{"formula": "ζ′-Au5Sn", "case": "substitutional In on the Sn site (In_Sn), 1/4 substitution", "xc": "OFR2", "remark": "doubtful: it includes the strain energy of another functional's geometry", "substitution energy [eV]": -0.38}
{"formula": "LaPt", "case": "(110) film, about 13 Å thick, with Sc for the outermost La", "xc": "PBEsol+U", "density of states within about 0.2 eV of the Fermi level [states/eV per atom]": 0.574}
{"formula": "La2Ir3PdAl4", "sg": "P-4m2", "case": "Au substituting for Pd, 1 in 4", "xc": "r2SCAN", "substitution energy [eV]": 0.68}
{"formula": "Ca4TiN4", "sg": "P-1, No. 2", "case": "substitutional Ta on the Ti site (Ta_Ti), 1/4 substitution", "xc": "r2SCAN", "substitution energy [eV]": 0.78}
{"formula": "Pu2O2S", "sg": "P-3m1, No. 164", "case": "neutral missing S atom (v_S), periodic cell with 30 atoms", "xc": "r2SCAN", "net spin moment of the cell [μB]": 62, "largest spin moment on one atom [μB]": 5.062}
{"formula": "MgAu4CuAl2(10-10) surface", "sg": "R-3m, No. 166", "case": "5.1 Å thin film", "xc": "vdW-DF-cx", "remark": "doubtful: it includes the strain energy of another functional's geometry", "surface energy [J/m²]": 1.38}
{"formula": "La2PtN2", "sg": "I4/mmm", "case": "As substituting for N, 1 in 10", "xc": "HSE12", "calculated widest gap near the Fermi level [eV]": 0.208, "calculated gap between filled and empty levels [eV]": 0.208}
{"formula": "Heusler GdAu2In(110) surface", "case": "7.3 Å thin film", "xc": "r2SCAN", "density of states within about 0.2 eV of the Fermi level [states/eV per atom]": 0.536, "spin polarisation near the Fermi level [%]": -7.52, "largest spin moment on one atom [μB]": 6.860}
{"formula": "LuSn2(001) surface", "sg": "Cmcm, No. 63", "case": "6.4 Å thin film", "xc": "r2SCAN", "mean distance to the nearest neighbour [Å]": 3.047, "distance between the film's outermost nuclei [Å]": 4.541, "shortest distance between two atoms [Å]": 2.954}
{"formula": "PtAl4Si", "sg": "P4/mmm, No. 123", "case": "neutral Pt-on-Al antisite defect (Pt_Al), pure-element reservoirs, 24-atom supercell", "xc": "PBEsol", "formation energy [eV]": -0.60}
{"formula": "SrCu2Si2(100) surface", "sg": "I4/mmm, No. 139", "case": "8.3 Å thin film", "xc": "r2SCAN+D3(BJ)-ATM+SOC", "density of states within about 0.2 eV of the Fermi level [states/eV per atom]": 0.364}
{"formula": "TiAg2(10-11) surface", "sg": "P6/mmm, No. 191", "case": "6.7 Å thin film", "xc": "HISS", "work function [eV]": 4.29}
{"formula": "BaInAs", "sg": "Pnma", "case": "P substituting for As, 25% P", "xc": "r2SCAN", "density of states within about 0.4 eV of the Fermi level [states/eV per atom]": 0.186}
{"formula": "ordered Ga0.5Al0.5Te0.25Se0.25S0.5", "sg": "Pm, No. 6", "xc": "MS-PBEl", "calculated band gap [eV]": 1.39}
{"formula": "MnNiN2", "sg": "I-42d", "case": "(110) surface, 7.5 Å film", "xc": "r2SCAN+rVV10", "work function [eV]": 5.08}
{"formula": "ordered MoS1.25Te0.75", "sg": "Pm, No. 6", "xc": "HSE06+D3(BJ)", "calculated widest gap near the Fermi level [eV]": 1.035, "calculated gap between filled and empty levels [eV]": 1.035}